r2SCAN predicts that cubic SrMg3Ni (#221) has a spectral reflectance R(λ) at 450 nm of 64 %, a spectral reflectance R(λ) at 550 nm of 59 %, a spectral reflectance R(λ) at 633 nm of 55 % and a spectral reflectance R(λ) at 650 nm of 53 %.
r2SCAN gives tetragonal RhGe2 (#140) a spectral reflectance R(λ) at 450 nm of 47 %, a spectral reflectance R(λ) at 550 nm of 51 %, a spectral reflectance R(λ) at 633 nm of 56 % and a spectral reflectance R(λ) at 650 nm of 57 %.
r2SCAN gives rhombohedral Rh3In3Ga (#166) a spectral reflectance R(λ) at 450 nm of 48 %, a spectral reflectance R(λ) at 550 nm of 54 %, a spectral reflectance R(λ) at 633 nm of 60 % and a spectral reflectance R(λ) at 650 nm of 61 %.
r2SCAN gives rhombohedral Ca2Pt3Si (#166) a spectral reflectance R(λ) at 450 nm of 59 %, a spectral reflectance R(λ) at 550 nm of 62 %, a spectral reflectance R(λ) at 633 nm of 65 % and a spectral reflectance R(λ) at 650 nm of 66 %.
r2SCAN gives hexagonal ordered HfSb0.25As0.25P0.5 (#187) a spectral reflectance R(λ) at 450 nm of 46 %, a spectral reflectance R(λ) at 550 nm of 44 %, a spectral reflectance R(λ) at 633 nm of 47 % and a spectral reflectance R(λ) at 650 nm of 49 %.
r2SCAN gives triclinic Au6GaGe (#2) a spectral reflectance R(λ) at 450 nm of 70 %, a spectral reflectance R(λ) at 550 nm of 75 %, a spectral reflectance R(λ) at 633 nm of 76 % and a spectral reflectance R(λ) at 650 nm of 76 %.
r2SCAN gives YHfTiIr2 (I-4m2) a spectral reflectance R(λ) at 450 nm of 42 %, a spectral reflectance R(λ) at 550 nm of 43 %, a spectral reflectance R(λ) at 633 nm of 50 % and a spectral reflectance R(λ) at 650 nm of 50 %.
r2SCAN predicts that tetragonal ScTi2Mo (#123) has a spectral reflectance R(λ) at 450 nm of 52 %, a spectral reflectance R(λ) at 550 nm of 54 %, a spectral reflectance R(λ) at 633 nm of 51 % and a spectral reflectance R(λ) at 650 nm of 51 %.
r2SCAN predicts that rhombohedral SrPd4In2Ga (#166) has a spectral reflectance R(λ) at 450 nm of 39 %, a spectral reflectance R(λ) at 550 nm of 57 %, a spectral reflectance R(λ) at 633 nm of 69 % and a spectral reflectance R(λ) at 650 nm of 70 %.
r2SCAN predicts that monoclinic Ti2Ta3Nb2 (#12) has a spectral reflectance R(λ) at 450 nm of 48 %, a spectral reflectance R(λ) at 550 nm of 44 %, a spectral reflectance R(λ) at 633 nm of 55 % and a spectral reflectance R(λ) at 650 nm of 58 %.
r2SCAN gives cubic GaHf4S8 (#216) a spectral reflectance R(λ) at 450 nm of 26 %, a spectral reflectance R(λ) at 550 nm of 14 %, a spectral reflectance R(λ) at 633 nm of 11 % and a spectral reflectance R(λ) at 650 nm of 10 %.
r2SCAN gives cubic Co3Al3Si4 (#229) a spectral reflectance R(λ) at 450 nm of 41 %, a spectral reflectance R(λ) at 550 nm of 45 %, a spectral reflectance R(λ) at 633 nm of 49 % and a spectral reflectance R(λ) at 650 nm of 49 %.
r2SCAN predicts that orthorhombic Y2NiAuGa4 (#38) has a spectral reflectance R(λ) at 450 nm of 52 %, a spectral reflectance R(λ) at 550 nm of 53 %, a spectral reflectance R(λ) at 633 nm of 54 % and a spectral reflectance R(λ) at 650 nm of 55 %.
r2SCAN gives tetragonal Zr2TiZnN (#123) a spectral reflectance R(λ) at 450 nm of 54 %, a spectral reflectance R(λ) at 550 nm of 49 %, a spectral reflectance R(λ) at 633 nm of 52 % and a spectral reflectance R(λ) at 650 nm of 52 %.
r2SCAN gives tetragonal La5Cu2Ga3Al15 (#107) a spectral reflectance R(λ) at 450 nm of 57 %, a spectral reflectance R(λ) at 550 nm of 58 %, a spectral reflectance R(λ) at 633 nm of 62 % and a spectral reflectance R(λ) at 650 nm of 62 %.
r2SCAN predicts that Zr2Zn2Al (P4/mbm) has a spectral reflectance R(λ) at 450 nm of 50 %, a spectral reflectance R(λ) at 550 nm of 56 %, a spectral reflectance R(λ) at 633 nm of 54 % and a spectral reflectance R(λ) at 650 nm of 54 %.
r2SCAN gives Y2Cu3Zn (Cm) a spectral reflectance R(λ) at 450 nm of 45 %, a spectral reflectance R(λ) at 550 nm of 62 %, a spectral reflectance R(λ) at 633 nm of 70 % and a spectral reflectance R(λ) at 650 nm of 70 %.
r2SCAN predicts that tetragonal Sc5In2Bi (#140) has a spectral reflectance R(λ) at 450 nm of 43 %, a spectral reflectance R(λ) at 550 nm of 46 %, a spectral reflectance R(λ) at 633 nm of 51 % and a spectral reflectance R(λ) at 650 nm of 51 %.
r2SCAN gives hexagonal Y5NiPb3 (#193) a spectral reflectance R(λ) at 450 nm of 51 %, a spectral reflectance R(λ) at 550 nm of 46 %, a spectral reflectance R(λ) at 633 nm of 47 % and a spectral reflectance R(λ) at 650 nm of 48 %.
r2SCAN gives orthorhombic Y4Pd3Au (#25) a spectral reflectance R(λ) at 450 nm of 45 %, a spectral reflectance R(λ) at 550 nm of 52 %, a spectral reflectance R(λ) at 633 nm of 53 % and a spectral reflectance R(λ) at 650 nm of 54 %.
r2SCAN gives orthorhombic Rh5Be7 (#71) a spectral reflectance R(λ) at 450 nm of 51 %, a spectral reflectance R(λ) at 550 nm of 52 %, a spectral reflectance R(λ) at 633 nm of 51 % and a spectral reflectance R(λ) at 650 nm of 51 %.
r2SCAN predicts that monoclinic TiTaMo (#8) has a spectral reflectance R(λ) at 450 nm of 53 %, a spectral reflectance R(λ) at 550 nm of 53 %, a spectral reflectance R(λ) at 633 nm of 57 % and a spectral reflectance R(λ) at 650 nm of 57 %.
r2SCAN predicts that orthorhombic TiRhPtCu (#47) has a spectral reflectance R(λ) at 450 nm of 69 %, a spectral reflectance R(λ) at 550 nm of 67 %, a spectral reflectance R(λ) at 633 nm of 64 % and a spectral reflectance R(λ) at 650 nm of 63 %.
r2SCAN predicts that orthorhombic WNiPt2 (#47) has a spectral reflectance R(λ) at 450 nm of 66 %, a spectral reflectance R(λ) at 550 nm of 63 %, a spectral reflectance R(λ) at 633 nm of 63 % and a spectral reflectance R(λ) at 650 nm of 63 %.